Calculated properties

PBE gives BaSrTa2O6 (Amm2) (at 4 GPa) (remark: doubtful) a density of states at the Fermi level of 0.246 states/eV per atom.

r²SCAN predicts that tetragonal InS (I4/mcm, No. 140) has a formation energy of -0.6 eV/atom. In experiments on InS (Pnnm), the formation enthalpy is -138.1 kJ/mol (298.15 K).